amorphous In-Ga-Zn oxide (In:Ga:Zn = 1:3:6), Zn atom (neighbours O at 1.92, 1.97 and 1.99 Å; H at 1.79 Å; nearest metal Zn at 2.88 Å; 1.79 Å from the defect) at an O vacancy holding one H (charge +1; as H on metal; the missing O was bonded to 1 In and 2 Zn; nearest metals Zn at 1.9 Å, In at 2.1 Å, Zn at 2.4 Å, Zn at 3.0 Å and Zn at 3.0 Å)
functional: r2SCAN
remark: not checked against measurements; a learned potential made the glass; without the cell's charged background, about 0.2 eV higher per unit of positive charge; with the core hole its sign may differ
initial-state Zn 1s binding energy relative to the average for zinc in the defect-free film: 0.84 eV
defect-induced initial-state shift in the Zn 1s binding energy of the same atom: 0.98 eV

SiCl₂CH₃(ads) → CH₃(ads) + SiCl₂(ads) on Si-terminated t-WSi₂(112)
functional: rev-vdW-DF2
remark: this method missed its lab check; only an estimate, as no saddle converged
reaction barrier measured from the adsorbed reactant: 0.98 eV

amorphous Ga-Zn oxide (Ga:Zn = 1:2), Zn atom (bonded to 4 O; 3.57 Å from the defect) at interstitial H (charge -1; as H on metal; nearest metals Zn at 1.6 Å, Zn at 1.7 Å, Zn at 2.9 Å, Ga at 3.0 Å and Zn at 3.2 Å)
functional: r2SCAN
remark: not checked against measurements; a learned potential made the glass; usually not the lowest form at this charge; without the cell's charged background, about 0.2 eV higher per unit of positive charge; with the core hole its sign may differ
initial-state Zn 1s binding energy relative to the average for zinc in the defect-free film: 0.10 eV
defect-induced initial-state shift in the Zn 1s binding energy of the same atom: 0.06 eV

adsorbate-free Mo (110) facet, F atom (bonded to Hf, and to Mo of the surface; one of 3 alike) of intact adsorbed HfF4, coverage = 0.89/nm2
functional: r2SCAN ΔSCF on r2SCAN+rVV10 geometries
remark: its lab check passed, but had no case like this
BE(F 1s) relative to the Fermi edge with single-line experimental calibration: 684.77 eV

gas-phase protolysis Ir(acac)(CO)2 + H2O2 → Ir(OOH)(CO)2 + Hacac, Hacac: acetylacetone (enol), acac: acetylacetonate
functional: ωB97M-V//ωB97X-D3(BJ)
remark: this method missed its lab check on transition metals' reaction enthalpies
ΔH_r(T = 298 K): 103.3 kJ/mol
Gibbs free energy of the products relative to the reactants at 100 °C and 1 bar: 92.0 kJ/mol
Gibbs free energy of the products relative to the reactants at 200 °C and 1 bar: 88.4 kJ/mol
Gibbs free energy of the products relative to the reactants at 300 °C and 1 bar: 84.8 kJ/mol
Gibbs free energy of the products relative to the reactants at 400 °C and 1 bar: 81.1 kJ/mol

cubic gallium monoarsenide, substitutional Si on the Ga site next to substitutional N on the As site (Si_Ga–N_As), charge -1, atom: Si with 1 N at 1.72 Å, 1 Ga at 2.48 Å and 2 As at 2.57 Å, part of the defect
functional: r2SCAN ΔSCF
remark: such values missed their lab check; one k-point can split like atoms by about 0.3 eV; the frozen core may make Si's shifts 10 to 20% too large
Si 2p core-level binding energy shift relative to substitutional Si on the Ga site in charge state +1: -0.95 eV
initial-state contribution to the Si 2p core-level shift relative to substitutional Si on the Ga site in charge state +1: -1.03 eV
core-hole screening contribution to the Si 2p binding-energy shift with respect to substitutional Si_Ga with charge +1: 0.08 eV

cubic cadmium(II) sulfide (space group F4̄3m, cubic), O in an interstitial position (Oᵢ)
functional: r2SCAN with HSE06 band edges
remark: a lower state may be missing; a charge may not be stable
lowest thermodynamically stable charge state: -2 e

carbon (space group Fd3̄m, cubic), glide on (111) with slip vector 1/2[11̄0], on the shuffle plane
functional: LDA on r2SCAN geometries
remark: not checked against measurements
unstable stacking fault energy γ_usf with in-plane relaxation also allowed: 9216 mJ/m²